Calculated properties

| Crystal | Space group | Method | Electrons per atom (filled shells, W 5d) | Band centre from the valence band top (filled shells, W 5d) [eV] | Electrons per atom (filled shells, P 3p) | Band centre from the valence band top (filled shells, P 3p) [eV] | Electrons per atom (filled shells, O 2p) | Band centre from the valence band top (filled shells, O 2p) [eV] |
|---|---|---|---|---|---|---|---|---|
| W4O4(PO4)5 | Cc | r²SCAN+U | 3.1 | -5.80 | 1.0 | -7.14 | 4.9 | -4.65 |